Computed values

Crystal & Theory & Remark & Rate constant k$_{ex}$(25 °C) per path for exchange with a surface atom [s⁻¹] & Rate constant k$_{ex}$(100 °C) per path for exchange with a surface atom [s⁻¹] & Rate constant k$_{ex}$(250 °C) per path for exchange with a surface atom [s⁻¹] & Rate constant k$_{ex}$(400 °C) per path for exchange with a surface atom [s⁻¹] \\
\hline
Ir adatom on Al(110) & transition-state theory on RPBE & the same calculation in r2SCAN+rVV10 missed its lab check on barriers; the adatom is metastable, as it's lower once it enters or rearranges the surface; the prefactor is assumed, and may be tenfold off & 280000 & 1e+07 & 7e+08 & 7.8e+09 \\
a single W adatom on Cu(100) with Ni in a quarter of its top layer & transition-state theory on r²SCAN+rVV10 & not checked against measurements; a lower route may have been missed; probably depends on the cell's size; functionals disagree on its spin; the added element's arrangement is assumed; the prefactor is assumed, and may be tenfold off & 11000 & 580000 & 5.3e+07 & 6.4e+08 \\